{"formula": "Pt3Ag5", "sg": "R-3m, rhombohedral", "xc": "LDA", "remark": "doubtful", "density of states within about 0.2 eV of the Fermi level [states/eV per atom]": 0.372}
{"formula": "Zr4GaSi", "sg": "I422, tetragonal", "case": "1.5 GPa", "xc": "optPBE-vdW", "density of states within about 0.2 eV of the Fermi level [states/eV per atom]": 0.773}
{"formula": "NiCr2S4", "sg": "Fd-3m, cubic", "xc": "PBEsol", "remark": "doubtful", "energy of formation [eV per atom]": -0.68}
{"formula": "WC-type TaN", "case": "under biaxial strain of -2.4% in the (10-10) plane", "xc": "HSE03", "density of states within about 0.2 eV of the Fermi level [states/eV per atom]": 0.015, "energy relative to the unstrained cell [meV/atom]": 35.19, "mean in-plane stress, positive in tension [GPa]": -22.96}
{"formula": "HfSeI2", "sg": "R3m, rhombohedral", "xc": "PBEsol", "remark": "doubtful: it relaxed to a cell whose proportions differ from the given one's by over 8%", "bulk modulus [GPa]": 21}
{"formula": "MnO3Cl", "sg": "Cmc21, orthorhombic", "case": "2 GPa", "xc": "HISS", "calculated smallest direct gap [eV]": 3.491}
{"formula": "TaPt3", "sg": "Pm-3m, cubic", "xc": "LDA", "bulk modulus [GPa]": 314}
{"formula": "Cd5ZnSe3Te3", "sg": "P3m1, trigonal", "xc": "Stillinger-Weber (force field)", "shear modulus (Hill average) [GPa]": 24.97, "Young's modulus (Hill average) [GPa]": 64.13, "elastic constant C11 [GPa]": 82.75, "elastic constant C12 [GPa]": 33.37, "elastic constant C13 [GPa]": 30.67, "elastic constant C33 [GPa]": 90.60}
{"formula": "MgLaAu2Zn2", "sg": "C2/m, monoclinic", "xc": "r²SCAN+SOC", "volume [Å³ per atom]": 20.4}
{"formula": "Tl4SSe", "sg": "C2/m", "case": "-1.6% biaxial strain in the (010) plane", "xc": "rVV10", "density of states within about 0.2 eV of the Fermi level [states/eV per atom]": 0.064, "energy relative to the unstrained cell [meV/atom]": 2.094, "mean in-plane stress, positive in tension [GPa]": -0.671}
{"formula": "Y6PdIn2", "sg": "P-62m", "xc": "r²SCAN", "energy of formation [eV per atom]": -0.53}
{"formula": "Fe6GaGe", "sg": "P-6m2, hexagonal", "case": "under biaxial strain of -3% in the (0001) plane, other dimensions fixed", "xc": "r²SCAN", "mean distance to the nearest neighbour [Å]": 2.450, "shortest distance from Ge to its first shell of neighbours [Å]": 2.508, "longest distance from Ge to its first shell of neighbours [Å]": 2.586}